1. Re (P63/mmc, #194), vacancy-assisted Y migration, substitutional on the Re site, paired with V_Re: PBEsol on r2SCAN geometries (remark: the same calculation in r2SCAN missed its lab check on differences between solutes; may not be converged with the cell's size) diffusion activation energy at the equilibrium vacancy concentration 4.32 eV, diffusion activation energy at constant vacancy concentration 0.82 eV
2. Ge(100)-(2×1) surface with one OH and one H per dimer (all OH on the same side of the dimer row), etch step (*Ge)2(*GeH)Ge(OH) + HF(g) → (*Ge)(*GeH)GeF(OH) + *GeH (HF breaking the Ge-Ge back bond), at the Ge initially bonded to O at 1.80 Å and to Ge at 2.44, 2.45 and 2.52 Å, breaking its 2.44 Å bond, 1.28 nm² cell: r2SCAN+rVV10 Ge-F distance at the transition state (a bond that the reaction forms) 2.13 Å, Ge-H distance at the transition state (a bond that the reaction forms) 1.94 Å, scissile F–H bond length in the transition structure 1.05 Å, scissile Ge–Ge bond length in the transition-state geometry 3.22 Å
3. non-defective Al-O bond near the Al2O3-on-InAs(001) interface (In-terminated), 2.4 Å into the amorphous Al2O3 from interface 1, the upper cation-terminated (001) face of InAs against Al2O3, total charge 0, reaction: among the atoms of Al-O + H2, a step that breaks O-Al, O-Al, Al-O, Al-O, Al-O, Al-O and H-H and forms In-H, Al-O, Al-O, O-Al and O-H: DFT-HSE06 (remark: one path at one site in one model; a more direct path may be much lower; an end point may not be fully relaxed; HSE06 and r2SCAN have different tops; not checked against measurements) forward activation energy 0.44 eV, reverse barrier 0.38 eV
4. Si_Ga substituent at a Ga dangling-bond site with three N back-bonds near the SiO2/polar-Al0.25Ga0.75N interfaces, site in Al0.25Ga0.75N, distance to interface 1 = 0.6 Å, Al0.25Ga0.75N(0001) metal face next to SiO2: DFT-r2SCAN (remark: one site in one model; one charge is only metastable; the defect moves or rebonds away from this site; the carrier is trapped on other atoms nearby; the same calculation in HSE06 missed its lab check) (0/-2) charge transition level above the VBM of Al0.25Ga0.75N 3.44 eV, (-1/-2) charge transition level above the VBM of Al0.25Ga0.75N 3.49 eV
5. AlI3(ads) on NiAl(110) (Al/Ni-terminated, precovered with Cp at 3.7 × 10¹⁴ cm⁻²), supercell area of 1.64 nm²: RPBE//rev-vdW-DF2 (remark: the same calculation in rev-vdW-DF2 missed its lab check on clean surfaces; an adsorbed state may be short-lived; it may split as it lands) adsorption energy E_ads (negative = bound) -0.34 eV
6. the reaction Ru(PhEt)(chd)* → Ru(cyclo[C(CH2CH2)CHCHCHCHCH])(chd)* + H* on Ru(10-15) precovered with 5.9 NH per nm², 1.69 nm² cell, PhEt: ethylbenzene, chd: 1,3-cyclohexadiene: harmonic transition-state theory on RPBE//rev-vdW-DF2 (remark: the layer rearranges into a higher form than its reference, and a lower one may exist; the search may have missed a lower arrangement of the layer; may be too fast, as any rise to the separated fragments isn't counted) log₁₀ of the reaction probability per gas-surface collision at 300 °C, without blocking by the layer -22.0
7. fluorinated monoclinic HfO2(001) surface with 7.6 bridging F atoms per nm², surface Hf atom (bonded to 4 O and 2 F, and to S of the adsorbate; 1.0 Å below the adsorbate-free surface's top heavy atom) beside intact adsorbed EtSH, adsorbate coverage of 0.95 per nm²: HSE06 ΔSCF on r2SCAN+rVV10 geometries (remark: its lab check passed, but had no case like this; one of several forms of this termination; the surface is metastable, as it has a lower form; its calibration, in a metal, may not carry over; less sure for a transition metal in a compound) Hf 4f7/2 BE (vs. E_vac of the adsorbate-free surface, one-point calibration to experiment) 22.57 eV
8. zinc-blende SiGe (F-43m), interstitial Mn, an ordered alloy, charge 0, spin 3/2, about C3v symmetry, nucleus: Si with 4 Ge at 2.38 to 2.40 Å, 4.64 Å from the atom with the most spin, mean of 3 alike: r2SCAN on HSE06 geometries (remark: the ground state is unsure; the isotropic part lacks core polarization) isotropic hyperfine interaction with the ²⁹Si nucleus -5.04 MHz, silicon-29 dipolar hyperfine coupling constant (A∥ − A_iso)/2 -0.41 MHz
9. surface reaction Hf(NH2)F(ads) → Hf(HF)(NH)(ads) on HfN(100) with Hf/N termination: harmonic transition-state theory on r2SCAN+rVV10//rev-vdW-DF2 (remark: the same calculation in rev-vdW-DF2 missed its lab check on barriers; the path's real top is probably higher; probably too high; only an estimate, as no saddle converged; a reactant or product has no intact minimum) log10 kf(200 °C) in s⁻¹ -16.4, log10 kf(300 °C) in s⁻¹ -10.9, log10 kf(400 °C) in s⁻¹ -7.0
10. the aqueous cleavage of the Si-N bond of Si(CH3)(NH2)2-NHSiH3 (a cluster model of SiCN) by H2F3⁻, 3 further explicit waters, etchant at 1 mol/L, associative path: r2SCAN-D4/SMD//B3LYP-D4 (remark: this method missed its lab check; in ωB97M-V/SMD it lies below a neighboring minimum, so is no barrier from that side) relative Gibbs energy of TS4 (hydrogen transfer, 25 °C, separated reactants taken as zero) -44.7 kJ mol⁻¹
11. O_i near the SiO2/4H-SiC interface, polar (0001) and (000-1) faces, 4.9 Å inside 4H-SiC at interface 2 with SiO2 (C face, (000-1)), bonds to 1 C plus 2 Si in the +2 charge state and to 3 Si in the -2 charge state: DFT-HSE06 (remark: one site in one model; this method missed its lab check; includes rebonding) ΔQ (0/-2) 7.6 amu^½ Å
12. Hf (P63/mmc, #194), vacancy-assisted Zr migration, substitutional on the Hf site, paired with V_Hf: RPBE on r2SCAN geometries (remark: not checked against measurements) migration energy for three-dimensional diffusion 0.99 eV, E_saddle,max (solute hops) − E_min (solute–vacancy pair) 0.77 eV, solute–vacancy binding energy (positive = attractive) 0.04 eV
13. AlSb (F-43m), Bi on Al's site: DFT-HSE06 zero-phonon energy for electron capture at a centre of charge +1 1.08 eV
14. O diffusion along the Σ17 (530)[001] symmetric tilt grain boundary in bcc Mo: DFT-PBEsol (remark: the same calculation in r2SCAN missed its lab check) ΔE for moving the solute from its most stable bulk Mo site to the segregation site (negative = downhill) -2.24 eV
15. In2O3 in the Ia-3 structure with 1.04% substitution of O by S (4.8×10²⁰ cm⁻³), periodic neutral impurities, r2SCAN lattice of the undoped host, spin-orbit coupling neglected: LAK on r2SCAN geometries (remark: not checked against measurements) CB velocity ratio (doped/undoped, corrected for zone folding, at the EF expected for 1 e⁻ per dopant) 1, retained spectral weight (unfolded conduction band, at the level for 1 electron/dopant) 99 %, S-projected weight of the conduction band at the EF expected for one electron per dopant 0.6 %, host CB weight on the substitution site before doping (at EF for one electron per dopant) 0.4 %
16. N2H4 on the (211) surface of iridium precovered with 9.1 NH species per nm², supercell area of 1.09 nm²: RPBE//rev-vdW-DF2 (remark: the same calculation in rev-vdW-DF2 missed its lab check on clean surfaces) adsorption energy E_ads (negative = bound) -0.19 eV, adsorption energy penalty vs. the clean surface (positive = weaker binding) 1.04 eV
17. amorphous In-Ga-Zn oxide (In:Ga:Zn = 2:3:1), O atom (bonded to 1 In, 1 Ga and 1 Zn; 3.14 Å from the defect) at an O vacancy (charge +2; the missing O was bonded to 1 In and 2 Ga; nearest metals In at 1.9 Å, Ga at 2.5 Å, Ga at 2.6 Å, Ga at 3.0 Å and Ga at 3.3 Å): LAK on r2SCAN geometries (remark: such values missed their lab check; a learned potential made the glass) ¹⁷O quadrupolar coupling constant C_Q -2.09 MHz
18. alpha-quartz SiO2 (P3221, #154), Mg-Al pair (Mg_{Si}–Al_{Si}), ground-state configuration in each charge state: DFT-HSE06 (remark: depends on the cell's size; not checked against measurements) ΔEf (q = -1, EF = E_VBM) at a hydrostatic volume change ΔV/V0 = -1.5% 107 meV, ΔEf (q = -1, EF = E_VBM) at a hydrostatic volume change ΔV/V0 = +1.5% -112 meV, formation enthalpy change of the defect in charge state -1 with -2% equibiaxial strain in the (001) plane, Fermi energy at the valence-band edge 367 meV, formation enthalpy change of the defect in charge state -1 with +2% equibiaxial strain in the (001) plane, Fermi energy at the valence-band edge -413 meV, change in defect formation energy at -1% strain under uniaxial stress along [100] for charge state -1, most favorable orientation, Fermi level at the VBM 35 meV, change in defect formation energy at +1% strain under uniaxial stress along [100] for charge state -1, most favorable orientation, Fermi level at the VBM -143 meV
19. the gas-phase dissociative electron attachment e⁻ + Zr(OMe)4(NHMe2) → Zr(OMe)3(NHMe2)⁻ + OCH3: B2GP-PLYP-D3(BJ)//ωB97X-D3(BJ) (remark: not checked against measurements) thermodynamic threshold (T = 0 K) 4.95 eV
20. regular Si atom (as a self-trapping site) near the interface of SiO2 on Si(001) (model 2), 4.9 Å into the amorphous SiO2 from interface 2, at a site bonded to 4 O, Fermi level at the VBM of Si: DFT-HSE06 (remark: one site in one model; not checked against measurements) formation energy referenced to the neutral as-built site, charge state 0 0.00 eV
21. MgZn7Se8 (F-43m, #216), Co at the Mg position, chemically ordered alloy: r2SCAN with HSE06 band edges (remark: this method missed its lab check on levels) E_ZPL (hole capture, initial charge -1) 2.35 eV, reorganization energy for hole capture by the q = -1 defect 0.19 eV, mean phonon energy of the q → q + 1 hole-capture transition with q = -1 21 meV, lower limit of the Huang-Rhys parameter for hole capture at q = -1 8.7, classical barrier ΔEb for non-radiative hole capture in the -1 charge state 6.24 eV, emission linewidth at 300 K for hole capture by the -1 charge state 0.24 eV
22. ZnTe, Pd interstitial: r2SCAN+rVV10 with HSE06 band edges (remark: a lower state may be missing) zero-phonon energy for electron capture at a centre of charge +1 2.13 eV, E_rel (e⁻ capture at q = +1) 0.18 eV, average phonon energy for electron capture in charge state +1 14 meV, classical NMP barrier (e⁻ capture, initial charge state +1) 5.23 eV, photoluminescence linewidth at 300 K for recombination of a conduction-band electron with the defect in charge state +1 0.23 eV
23. HfSiO4 (I41/amd, #141), Y-F pair (Y_{Hf}–F_{O}), ground-state configuration in each charge state: DD-r2SCAN (remark: not checked against measurements) Ω_rel at q = 0 8.5 Å³, dE_f/dε for biaxial strain in the (001) plane, tension positive, q = 0 -166 meV/%, strain derivative of the defect formation energy for uniaxial stress along [100] (tensile strain positive), charge state 0, minimum over defect orientations -94 meV/%, dE_f/dε for uniaxial stress ∥ [100] (ε > 0 in tension, q = 0, max. over orientations) -63 meV/%
24. polar orthorhombic (Pca21) Hf0.5Zr0.5O2 with Ce on 12.5% of the cation sites, clamped to the polar phase's (001) plane at 0% biaxial strain, in its own lowest orientation, one quasi-random Hf14Zr14Ce4O64 cell: DFT (LDA) (remark: not checked against measurements) smallest pseudocubic lattice constant 5.050 Å, intermediate pseudo-cubic cell parameter 5.076 Å, length of the longest pseudocubic cell edge 5.230 Å
25. reaction Sc(Me-amd)Cp2* → Sc(CH3NC(CH3)NCH2)Cp2* + H* on Al/Sc-terminated Al3Sc(111) precovered with 15.3 Al per nm², 2.03 nm² cell, Me-amd: N,N'-dimethylacetamidinate: RPBE//rev-vdW-DF2 (remark: the surface itself rearranges; the layer rearranges into a higher form than its reference, and a lower one may exist; only an estimate, as no saddle converged) saddle-point energy with respect to the gaseous reactant 1.79 eV
26. Zr substituting for one Co atom at a depth of 3.0 Å in Co/Si-terminated CoSi(100): rev-vdW-DF2 (remark: this method missed its lab check on pure metals; the clean slab may be magnetic) reaction energy for substituting Zr for Co, consuming solid Zr and forming ferromagnetic solid Co 1.65 eV
27. In vacancy near the interface of In0.5Ga0.5As strained in-plane to the InP(001) lattice, distance from interface 1 into InP = 6.7 Å, 4 bonds to P: HISS (remark: one site in one model; a metastable level in HSE06; the same calculation in HSE06 missed its lab check) (-2/-3) charge transition level above the VBM of In0.5Ga0.5As 0.75 eV
28. baddeleyite (ZrO2), Ta-Si pair (Ta_{Zr}–Si_{Zr}), defect charge -1, C1 point symmetry: DFT-r2SCAN average distance between the defect Si atom and 3 neighboring O atoms 1.760 Å, total spin magnetic moment 0 μB
29. GaP (F-43m, #216), B replacing Ga at the coherent twin interface with (111) twin plane, ortho-twin, in the 0 charge state: r2SCAN (VASP) boron Bader net charge at the nearest site to the fault plane 0.5 e, d_min(B–P) at the site closest to the fault plane 2.070 Å, off-site shift Δr(B) at the site closest to the fault 0.01 Å, Bader charge of B far from the fault 0.5 e, shortest nearest-neighbour distance d(B–P) at a site remote from the fault 2.066 Å, distance of the B atom from its ideal site in the bulk-like region far from the fault 0.00 Å
30. Si22C22O33H66 supercell representing low-k OSG (SiCOH) with one terminal methyl per Si, reaction Si-O + H2S → Si-SH + H-O of one molecule with one Si-O bond, attack at the Si of one SiO3C1 unit, 1.62 Å bond taken as typical, leaving O shared by 2 Si with a bridging angle of 148°: PBE0-D3(BJ) on r2SCAN+rVV10 geometries (remark: the same calculation in r2SCAN+rVV10 missed its lab check on reaction energies; the glass is a bond-switching model) overall reaction energy from the free gas molecule and guest-free glass to the product (negative if downhill) 0.77 eV
31. a single Ag adatom at a close-packed step of V(110): transition-state theory on r2SCAN+rVV10 with PBEsol's prefactor (remark: this method missed its lab check on barriers; only a scale, as the barrier is under 3 kT) rate constant k(250 °C) per path for hops along the step's lower edge 9.3e+10 s⁻¹, rate constant k(400 °C) per path for hops along the step's lower edge 1.7e+11 s⁻¹
32. beta-Si3N4, Ti-Mg pair (Ti_{Si}–Mg_{Si}), charge -1, spin 1/2, about C1 symmetry, nucleus: Mg with 4 N at 1.93 to 2.02 Å, part of the defect, 2.02 Å from the atom with the most spin: DFT-HSE06 ²⁵Mg quadrupolar coupling constant CQ 8.38 MHz, asymmetry parameter η 0.75, site spin magnetisation (Voronoi-cell integration) -0.001 electrons, Ns↑ − Ns↓ in the atom's PAW sphere -0.001 electrons, p contribution to the site's PAW-sphere spin magnetisation -0.002 electrons